Computed values

crystal; case; theory; remark; transition-state energy for polarization switching, relative to the initial polar state [meV per formula unit]
Ca-Zr co-doped wurtzite AlN with 8.33% Ca and 8.33% Zr on the cation sites; (0001) film, equibiaxial strain +1%, one SQS realization (Al40Ca4Zr4N48), lowest unconstrained path found for polarization switching in 48 f.u.; r2SCAN; not checked against measurements; 64.8